Calculated properties

- Pt5In(010) slab [Cmmm], 6.0 Å thick film: r2SCAN-L WF 5.4 eV
- LaNi3Zn2(110) slab [Cmcm], 12.2 Å thick film: vdW-DF3-opt2 WF 3.7 eV
- MgScCu2, (10-10)-oriented film, film thickness ~11 Å, plane indexed on the ordered lattice, Au replacing the outermost Cu atoms: DFT-PBEsol WF 4.1 eV
- Co2AuCuSn4(10-10) slab [P-3m1], 7.0 Å thick film: DFT-HSE06 (remark: doubtful) WF 4.5 eV
- ScWO4 [Cmmm], (010) surface, 3.5 Å film: DFT-r2SCAN WF 3.6 eV
- Sc4HfN5(010) slab [Immm], 4.5 Å thick film: DFT-HSE06 WF 2.2 eV
- YSc2Sb3(100) slab [I4/mmm], 6.3 Å thick film: DFT (LDA) WF 4.1 eV
- HfSbS4 [C2/m], 2D sheet, N = 2 layers: rev-vdW-DF2 (remark: doubtful) WF 6.2 eV